DFT results

- Mo<sub>2</sub>S<sub>3</sub>Te [Pmc2<sub>1</sub>, no. 26], two-dimensional structure, 3L: r2SCAN+rVV10 cleavage energy 0.47 J m-2
- Mg<sub>2</sub>Pt<sub>4</sub>Pd<sub>2</sub>B [I4/mmm, no. 139]: HSE06 hybrid DFT (remark: doubtful: it includes the strain energy of another functional's geometry) formation energy from the elements -0.81 eV per atom
- Sn8Ge7Si [P1], As substituting for Sn (site 3 of 8), 1 in 16: DFT-LDA average DOS within approximately ±0.4 eV of the Fermi level 0.167 states/eV per atom
- ReSeTe [P-1, no. 2], two-dimensional structure, 2L: rVV10 cleavage energy 0.44 J m-2
- La<sub>5</sub>Pd<sub>2</sub>Au [I4/mcm, no. 140], V<sub>La</sub><sup>0</sup> (14-fold site), vs. pure elements, 32 atoms/cell: r2SCAN meta-GGA formation enthalpy 0.95 eV
- Y<sub>3</sub>PBi<sub>2</sub> [P-3m1, no. 164], (10-10) facet, 14.6 Å thick film: AM05 (remark: doubtful: it includes the strain energy of another functional's geometry) specific surface energy 1.30 J m-2
- Sc<sub>2</sub>S<sub>3</sub> [Fddd, no. 70], vanadium on the scandium site (site 1 of 2), 1/16 substitution: r2SCAN+D3(BJ) substitutional energy 2.87 eV
- Mg2YPd3 [P4/mmm], La substituting for Y, 1 in 4: SevenNet-0 (machine-learned potential) substitutional energy 0.43 eV
- CuSiO<sub>3</sub> [Pmma, no. 51]: optB88-vdW+U (remark: not the ground state) maximum local spin moment 0.728 Bohr magnetons
- In<sub>4</sub>GaAlAs<sub>6</sub> [C222, no. 21], Cd<sub>In</sub> (site 1 of 2), 1/8 substitution: MACE-MPA-0+D3(BJ) (machine-learned potential) substitutional energy 0.35 eV
- CdHg4SeS4 [P1]: BEEF-vdW mean atomic volume 28.4 Å³/atom
- Ca<sub>6</sub>GaAl [I4/mmm, no. 139], (100) facet, 10.5 Å thick film: HISS calculated band gap E<sub>g</sub> 0.00 eV